Calculated properties

compound, system, functional, remark, "vacuum-level shift ΔE_vac from the unmodified surface, with the slab-interior potential as reference [eV]"
"Si(100)-(2×1), with one H on each dimer atom, after replacing 3.4 H per nm² by F", 1.18 nm² cell, rev-vdW-DF2//r2SCAN+rVV10, r2SCAN+rVV10 missed its lab check on level shifts, 0.75
"initially bare Si0.5Ge0.5(100), with buckled dimers (p(2×2)), after adsorbing 9.8 F per nm²", 1.23 nm² cell, RPBE//r2SCAN+rVV10, "a rebuilt layer, which a real surface needn't reach; one random arrangement of the alloy; r2SCAN+rVV10 missed its lab check on level shifts", 0.90
"hydroxyl-terminated cubic bixbyite In₂O₃(111) carrying 3.4 bridging OH groups per nm², after 0.6 OH groups per nm² were each replaced by one Br", 1.78 nm² cell, RPBE//r2SCAN+rVV10, -, 0.36
"monolayer MoS2, after adsorbing 11.5 O per nm²", 1.40 nm² cell, r2SCAN+rVV10, "a rebuilt layer, which a real surface needn't reach", 1.30
initially bare anatase TiO₂(101) surface at an adsorbed HCl coverage of 2.6 nm⁻², 1.16 nm² cell, HSE06//r2SCAN+rVV10, -, 0.63
rearranged model of amorphous InGaZnO₄ with OH termination in which bromine replaces 6.9 OH groups per square nanometer, 1.16 nm² cell, r2SCAN+rVV10, "a rebuilt layer, which a real surface needn't reach; one patch of a glass that a learned potential made", 1.27
"diamond (100) surface, initially bare with (2×1) symmetric dimers, with 4.0 × 10¹⁴ O atoms/cm² adsorbed", 1.01 nm² cell, HSE06//r2SCAN+rVV10, "a rebuilt layer, which a real surface needn't reach; r2SCAN+rVV10 missed its lab check on level shifts; r2SCAN+rVV10's magnetism here may be an artefact", 1.06
"slab of GaN(0001) passivated with OH on ¾ of its uppermost Ga atoms and H₂O on the remaining ¼, after one-for-one replacement of OH by F to a coverage of 5.7 F/nm²", 1.05 nm² cell, RPBE//r2SCAN+rVV10, the polar slab has an unscreened field; the starting surface has a lower form, 1.01
"rearranged form of fluorinated β-Ga2O3(010), with terminal F and bridging F, after replacing 0.7 O per nm² by 2 F each", 1.37 nm² cell, RPBE//r2SCAN+rVV10, -, -0.04
"HF-adsorbed Ge(100) (θ = 1.6 HF/nm², clean starting surface: p(2×2), buckled dimers)", 1.28 nm² cell, RPBE//r2SCAN+rVV10, r2SCAN+rVV10 missed its lab check on level shifts, 0.56
"chlorine-modified α-quartz SiO₂(0001), obtained from the bare siloxane-terminated surface by replacing 1.4 O/nm² with 2 Cl apiece", 1.44 nm² cell, RPBE//r2SCAN+rVV10, "a rebuilt layer, which a real surface needn't reach", 0.07
"Si₃N₄(101̄0) (β phase, clean surface + 1.5 adsorbed HCl per nm²)", 1.32 nm² cell, r2SCAN+rVV10, "a rebuilt layer, which a real surface needn't reach", -0.43
initially bare MgO(100) surface at HF coverage of 5.7 nm⁻², 1.41 nm² cell, HSE06//r2SCAN+rVV10, "a rebuilt layer, which a real surface needn't reach", -0.80
"initially bare bixbyite Y2O3(111), after adsorbing 3.1 HF per nm²", 1.94 nm² cell, RPBE//r2SCAN+rVV10, -, -0.69
"4H-SiC(0001), with one H on each top Si atom, after adsorbing 4.1 HF per nm²", 0.98 nm² cell, r2SCAN+rVV10, "a rebuilt layer, which a real surface needn't reach; on the hexagonally stacked one of this polytype's two terraces; this method missed its lab check on level shifts", 0.40
initially clean m-HfO₂(1̄11) after O → 2 Cl exchange at 5.3 O sites per nm², 1.31 nm² cell, RPBE//r2SCAN+rVV10, "a rebuilt layer, which a real surface needn't reach", 2.24
"rearranged, fluorinated (1̄11) surface of monoclinic ZrO₂ with fluorine on it, after exchange of 3.0 oxygen atoms per square nanometer for 2 F each", 1.33 nm² cell, rev-vdW-DF2//r2SCAN+rVV10, "a rebuilt layer, which a real surface needn't reach", -0.23
clean AlN(101̄0) surface after uptake of 2.2 Cl atoms/nm², 0.93 nm² cell, HSE06//r2SCAN+rVV10, -, 0.63
"hydroxylated (0001) face of hexagonal-phase La₂O₃ in a rearranged configuration with OH, after adsorbing 3.3 molecules of HCl per square nanometer", 1.20 nm² cell, r2SCAN+rVV10, "a rebuilt layer, which a real surface needn't reach", 2.24
α-Al₂O₃(0001) (initially bare) after replacement of 5.1 O/nm² with 2 Br per O, 1.37 nm² cell, rev-vdW-DF2//r2SCAN+rVV10, "a rebuilt layer, which a real surface needn't reach", 2.98
clean InP(110) surface after uptake of 2.7 Cl atoms/nm², 1.47 nm² cell, HSE06//r2SCAN+rVV10, "a rebuilt layer, which a real surface needn't reach; r2SCAN+rVV10 missed its lab check on level shifts", 0.78
fluorinated wurtzite ZnO(0001) (5.6 bridging F/nm²) after adsorption of 5.5 HF/nm², 1.08 nm² cell, rev-vdW-DF2//r2SCAN+rVV10, "a rebuilt layer, which a real surface needn't reach; the polar slab has an unscreened field", -1.07
initially bare rutile SnO₂(110) surface at HCl coverage of 7.0 nm⁻², 1.29 nm² cell, HSE06//r2SCAN+rVV10, "a rebuilt layer, which a real surface needn't reach; sensitive to the slab's thickness", 0.36
clean GaAs(110) surface after uptake of 3.0 Cl atoms/nm², 1.35 nm² cell, RPBE//r2SCAN+rVV10, "a rebuilt layer, which a real surface needn't reach; r2SCAN+rVV10 missed its lab check on level shifts", 0.63